First-principles data

crystal & case & theory & remark & result \\
\hline
reduced-density amorphous InGaZnO4 (ρ = 5.24 g cm⁻³) & In atom (bonded to 5 O; 3.32 Å from the defect) at an O vacancy (charge 0; the missing O was bonded to 2 Ga and 1 Zn; nearest metals Ga at 1.4 Å, Ga at 1.6 Å, Zn at 2.2 Å, Ga at 3.3 Å and In at 3.3 Å) & LAK on r2SCAN geometries & such values missed their lab check, which had only other elements; a learned potential made the glass & ¹¹⁵In quadrupole coupling C_Q (eQV_zz/h) 251 MHz \\
amorphous In-Ga-Zn oxide (In:Ga:Zn = 2:1:2) & In atom (bonded to 5 O at 2.06 to 2.34 Å), defect-free, quenched sample 4 & HSE06 on r2SCAN geometries & such values missed their lab check, which had only other elements; a learned potential made the glass & ¹¹⁵In quadrupole coupling C_Q (eQV_zz/h) -202 MHz \\
a-In–Ga–Zn–O with cation ratio In:Ga:Zn = 4:2:3 & In atom (bonded to 5 O; 3.75 Å from the defect) at interstitial H (charge +1; as a hydroxyl; nearest metals Zn at 2.4 Å, In at 2.5 Å, Zn at 2.5 Å, In at 2.6 Å and In at 2.6 Å) & LAK on r2SCAN geometries & such values missed their lab check, which had only other elements; a learned potential made the glass; the sign means little, as η is near 1 & ¹¹⁵In quadrupole coupling C_Q (eQV_zz/h) -173 MHz \\
indium gallium oxide (amorphous, 1 In per 1 Ga) & In atom (bonded to 6 O at 2.10 to 2.27 Å), defect-free, quenched sample 1 & r2SCAN & such values missed their lab check, which had only other elements; a learned potential made the glass & ¹¹⁵In quadrupole coupling C_Q (eQV_zz/h) 183 MHz; quadrupolar asymmetry 0.46 \\
indium gallium oxide (amorphous, 3 In per 1 Ga) & In atom (with a share of the trapped electrons; neighbours O at 2.07, 2.22, 2.23 and 2.34 Å; H at 1.70 Å; nearest metal Ga at 2.88 Å; 1.7 Å from the defect) at an O vacancy holding one H (charge -1; as H on metal; the missing O was bonded to 4 In; nearest metals Ga at 1.6 Å, In at 2.2 Å, In at 2.3 Å, In at 2.6 Å and In at 3.7 Å) & r2SCAN & such values missed their lab check, which had only other elements; a learned potential made the glass; it may ionize in a larger cell; metals trap two of the electrons, and in HSE06 such forms are almost never as stable as charge +1 & ¹¹⁵In quadrupole coupling C_Q (eQV_zz/h) -502 MHz; quadrupolar asymmetry 0.45 \\
a-In–Ga–Zn–O with cation ratio In:Ga:Zn = 3:1:2 & In atom (bonded to 5 O; 2.33 Å from the defect) at an O vacancy (charge +2; the missing O was bonded to 3 In and 1 Zn; nearest metals Zn at 1.9 Å, In at 2.3 Å, In at 2.4 Å, In at 2.6 Å and In at 3.4 Å) & HSE06 on r2SCAN geometries & such values missed their lab check, which had only other elements; a learned potential made the glass; includes a lasting rearrangement of the glass & ¹¹⁵In quadrupole coupling C_Q (eQV_zz/h) -131 MHz \\
a-In–Ga–Zn–O with cation ratio In:Ga:Zn = 2:1:1 & In atom (bonded to 5 O and 1 H; to 6 O without the defect; 2.09 Å from the defect) at interstitial H (charge -1; as H on metal; nearest metals Zn at 1.6 Å, In at 2.1 Å, Ga at 2.7 Å, Zn at 2.8 Å and In at 3.2 Å) & HSE06 on r2SCAN geometries & such values missed their lab check, which had only other elements; a learned potential made the glass; usually not the lowest form at this charge; the sign means little, as η is near 1 & ¹¹⁵In quadrupole coupling C_Q (eQV_zz/h) -221 MHz \\
a-In–Ga–Zn–O with cation ratio In:Ga:Zn = 4:1:1 & In atom (bonded to 5 O; 3.98 Å from the defect) (the lower in coupling of 2 such) at an O vacancy (charge 0; the missing O was bonded to 2 In and 1 Ga; nearest metals In at 1.6 Å, In at 1.8 Å, Ga at 2.8 Å, In at 3.2 Å and In at 3.9 Å) & HSE06 on r2SCAN geometries & such values missed their lab check, which had only other elements; a learned potential made the glass; includes a lasting rearrangement of the glass; the sign means little, as η is near 1 & ¹¹⁵In quadrupole coupling C_Q (eQV_zz/h) -325 MHz \\
amorphous In2O3 & In atom (bonded to 5 O at 2.00 to 2.50 Å), defect-free, quenched sample 1 & r2SCAN with semicore states & such values missed their lab check, which had only other elements; a learned potential made the glass & ¹¹⁵In quadrupole coupling C_Q (eQV_zz/h) -408 MHz \\